DFT results

| formula | symmetry | case | theory | remark | result |
|---|---|---|---|---|---|
| Si(100)-(2×1) slab fully F-capped at the dimers, one F per dimer atom | - | etch step (*Si)SiF3 → *SiF + SiF2(g) (SiF2 leaving; once the site has reacted with 2 F2; Ge in place of one of the site's Si neighbours), periodic surface cell, 1.18 nm² in area | transition-state theory on HSE06-D3(BJ)//r²SCAN+rVV10 | r2SCAN+rVV10 missed its lab check on barriers; the products lie above the transition state | log10 of the rate constant for crossing the barrier (in s⁻¹) at 25 °C -25.3; log10 of the rate constant for crossing the barrier (in s⁻¹) at 250 °C -8.8; log10 of the rate constant for crossing the barrier (in s⁻¹) at 600 °C 0.0 |
| zinc blende Al0.75Sc0.25N with In on 8.33% of the cation sites | - | stress-free, one quasi-random Al32Sc12In4N48 cell | r²SCAN+rVV10 | - | volume per cation site 23.37 Å³ |
| initially bare bixbyite In2O3(111), after replacing 6.8 O per nm² by S | - | reaction O(surface) + H2S(g) → S(surface) + H2O(g), 1.78 nm² cell | HSE06//r²SCAN+rVV10 | not checked against measurements | integral reaction energy at this coverage, averaged from zero coverage -0.92 eV; avg. reaction energy, initial coverage 5.1 nm⁻², final coverage as stated -0.34 eV |
| decomposition of SiH2Br* into SiH2* and Br* over Si/Ti-terminated TiSi2(131) in the C54 phase (lattice constants ordered a < b < c) | - | - | harmonic transition-state theory on rev-vdW-DF2 | this method missed its lab check on barriers | log10 of the forward rate constant in s⁻¹ at 200 °C 12.5; log10 of the forward rate constant in s⁻¹ at 300 °C 12.5; log10 of the forward rate constant in s⁻¹ at 400 °C 12.5; lg(k_rev/s⁻¹) at 300 °C, site-normalised, unit coverages 4.9 |
| rhodium cluster (n = 6) on a bare theta-phase TaN(0001) substrate with an tantalum-terminated surface | - | unreacted with the surface | RPBE | the same calculation in r2SCAN+rVV10 missed its lab check; a larger cell may hold a lower, longer shape | energy of the heaped or upright form less the flat-lying form 3.66 eV |
| amorphous InGaZnO4 of low density (5.24 g/cm³) | - | In atom (bonded to 5 O; 3.80 Å from the defect) at an O vacancy (charge +2; the missing O was bonded to 2 In and 2 Zn; nearest metals In at 2.4 Å, Zn at 2.4 Å, Zn at 2.5 Å, In at 2.7 Å and Ga at 3.4 Å) | LAK on r²SCAN geometries | such values missed their lab check, which had only other elements; a learned potential made the glass | quadrupole coupling constant C_Q of ¹¹⁵In 112 MHz |
| the reaction CH2N* → HCN* + H* on Si-terminated Mo5Si3(110) | - | - | harmonic transition-state theory on r²SCAN+rVV10//rev-vdW-DF2 | the same calculation in rev-vdW-DF2 missed its lab check on barriers; the barrier may be too low, as DFT didn't follow the whole path | log10 of the forward rate constant in s⁻¹ at 200 °C 2.5; log10 of the forward rate constant in s⁻¹ at 300 °C 4.4; log10 of the forward rate constant in s⁻¹ at 400 °C 5.8; lg(k_rev/s⁻¹) at 300 °C, site-normalised, unit coverages 6.4 |
| monoclinic HfO2(-111) hydroxylated to 2.3 bridged and 2.3 terminal OH groups/nm² | - | surface Hf atom (bonded to 6 O, and to O of the adsorbate; 1.9 Å below the adsorbate-free surface's top heavy atom; one of 2 alike) beside intact adsorbed CoCp(CO)2, areal coverage of 0.76 per square nanometer | r²SCAN ΔSCF on r²SCAN+rVV10 geometries | its lab check passed, but had no case like this; a bond of the surface opens; less sure for a transition metal in a compound | initial-state component of the Hf 4f7/2 binding energy shift with respect to the substrate line 0.13 eV |
| molybdenum thermal ALD on the Mo(110) surface by alternating Mo(C6H6)(CO)3 and HCOOH pulses | - | doses: 10 Pa for 2 s then 100 Pa for 10 s, with 5 s purges | a mean-field microkinetic model on rev-vdW-DF2 (worse than guessing on published processes) | this model missed its lab check; the model has no sink for the precursor's carbon, so any that stays limits growth; saturation is unsure, as dense layers rebuild the surface; unlimited, CVD-like growth from an endless supply of gas, with solid C favoured; the precursor alone deposits more if its residues can form a compound | net Mo loading per cycle at T = 400 °C 52 atoms/nm² |
| gas-phase reaction Hf(CH3CH(CH3)O)4 + SiH3OH → Hf(CH3CH(CH3)O)3(OSiH3) + CH3CH(CH3)OH | - | second reactant: a molecular model of a lone silanol, in its smallest model; surface modeled: silica | ωB97X-D3(BJ) | - | new Hf–O bond length in the first product 1.97 Å; Hf–O Mayer bond order in the first product (new bond) 0.90; charge on Hf in the first product from Hirshfeld population analysis 0.88 e; H-O bond length in the second product (bond formed by the reaction) 0.96 Å; H-O Mayer BO (bond formed, product 2) 0.98 |
| ring-opening of surface-bound cyclo[CCCHCHCH] into CCHCHCHC* on the aluminum/iridium-terminated (110) facet of IrAl | - | - | r²SCAN+rVV10//rev-vdW-DF2 | the same calculation in rev-vdW-DF2 missed its lab check; the barrier may be too low, as DFT didn't follow the whole path | transition-state energy relative to the adsorbed reactant 0.86 eV |
| beta-trisilicon tetranitride | - | substitutional Bi on the Si site, global-minimum configuration found for each charge state | r2SCAN | not checked against measurements | lowest eigenvalue of the elastic dipole tensor in charge state -1, with the Fermi level at the VBM (positive for lattice expansion) 8.2 eV; middle principal elastic dipole moment at charge -1, Fermi level at VBM (sign convention: positive expands the crystal) 8.5 eV; highest principal component of the elastic dipole tensor, P_max (charge state -1, Fermi level at the valence band maximum, positive for expansion of the host) 34.7 eV |
| single Ir atom on free-standing monolayer 1H-WSe2 with a V_WSe3 vacancy complex (one W and three neighbouring Se, cut from the upper face) | - | at the saddle point for penetration through the sheet | r²SCAN+rVV10 | - | sheet deformation energy 1.97 eV |
| capture of a free electron by vapor-phase IrO(OH)2 with dissociation to IrO(OH)⁻ + OH | - | - | ωB97M-V//ωB97X-D3(BJ) | not checked against measurements | thermochemical threshold Eth(0 K) 0.99 eV |
| the gas-phase dissociative electron attachment e⁻ + SeH(CF3) → SeH + CF3⁻ | - | - | B2GP-PLYP-D3(BJ)//ωB97X-D3(BJ) | not checked against measurements | thermochemical threshold Eth(0 K) 0.96 eV |
| dipalladium silicide | P-62m, No. 189 | 0.2 at% Pd above stoichiometry | PBEsol + dilute-defect thermodynamics | the same calculation in r2SCAN missed its lab check on diffusion in compounds; a lower path may exist; may not be converged with the cell's size; the crystal distorts easily, so it may depend on the cell | Q_eff ⊥ c (300 °C, Pd antisite-vacancy pair, formation + migration) 2.41 eV |
| gaseous FeH2(CO)4 | - | name: tetracarbonyldihydridoiron | B2GP-PLYP-D3(BJ)//ωB97X-D3(BJ) | not checked against measurements; a ground state's spin is unsure | first adiabatic ionization energy (cation relaxes to a rearranged structure) 8.98 eV |
| gaseous Fe(NO) | - | name: nitrosyliron | binary-encounter-Bethe (BEB) theory on Hartree-Fock orbitals with an ωB97M-V threshold | not checked against measurements; its ionization threshold is unsure; Hartree-Fock's electronic state may differ from DFT's; a ground state's spin is unsure; spin-contaminated | electron-impact total ionization cross section (TICS) at 50 eV 5.99 Å²; electron-impact total ionization cross section (TICS) at 70 eV 6.36 Å²; electron-impact total ionization cross section (TICS) at 100 eV 6.35 Å²; electron-impact total ionization cross section (TICS) at 200 eV 5.42 Å²; electron-impact total ionization cross section (TICS) at 500 eV 3.48 Å²; electron-impact total ionization cross section (TICS) at 1000 eV 2.20 Å² |
| germanium-doped tetragonal-phase ZrO2 (P42/nmc), doping level 6.25% of cation sites | - | epitaxial constraint: polar phase (001), biaxial strain +2%, orientation of lowest energy for this phase, 1 SQS, Zr30Ge2O64 | HSE06 on r²SCAN+rVV10 geometries | not checked against measurements; the tetragonal cell is distorted, and is tetragonal only on average | highest occupied energy level vs. that of the ferroelectric Pca2_1 film, aligned on the anions -0.07 eV; anion-aligned conduction band edge, with the polar Pca21 film's conduction band edge as zero 0.16 eV |
| a-Hf2Si2O5N2 | - | reaction Hf-O + HF → Hf-F + H-O of one molecule with one Hf-O bond, avg. over 2 typical bond sites | r²SCAN+rVV10 | this method missed its lab check on reaction energies; a learned potential made the glass; the search is unsure in glasses with a metal; many such bonds gave no path; at some sites the attacked bond doesn't fully break | energy change on reaction, starting from the free gas and the gas-free glass (negative when favoured) -0.19 eV |
| CCHCHCCCH2CH2CO adsorbed on Ir(211) | - | - | RPBE//rev-vdW-DF2 | the same calculation in rev-vdW-DF2 missed its lab check | ΔEf (vs. CH4(g), H2O(g), H2(g)) 9.45 eV |
| aqueous-phase [Co(C2H2N3)(H2O)5]+ | - | octahedral, quartet, ligand bound by 1 ring N; ligand, in any protonation state: 1,2,4-triazole | ωB97M-V/SMD//B3LYP-D4 with no outer waters | - | net atomic charge of cobalt from intrinsic atomic orbitals 1.41 e; intrinsic atomic orbital charge on the 1,2,4-triazole ligand -0.75 e; mean IAO fragment charge per aquo ligand 0.07 e; most positive H atomic charge (IAO) 0.434 e; integrated spin density on Co 2.79 |
| pristine Ru(0001) | - | tetrakis(dimethylamido)hafnium adsorbed on a full inhibitor layer of butanoic acid (bound by nPrCOOH → C4H7O2* + ½ H2; 6.3 per nm²), 1.57 nm² of surface per supercell | transition-state theory on optB88-vdW//r²SCAN+rVV10 | not checked against measurements; with estimated vibrations | log10 of the first-order rate constant for molecular desorption in s⁻¹ at 150 °C 11.4; log10 of the first-order rate constant for molecular desorption in s⁻¹ at 250 °C 12.9 |
| amorphous SiO2 with 4.1 OH per nm² | - | reaction MoOF4 → MoOF3* + F* (opening one of the surface's Si-O bonds), 1.45 nm² cell | r²SCAN+rVV10 | this method missed its lab check on barriers; one patch of a glass that a learned potential made; the slab has a lower form | activation barrier relative to the adsorbed state 0.81 eV; transition-state energy referenced to the reactants at infinite separation -0.25 eV |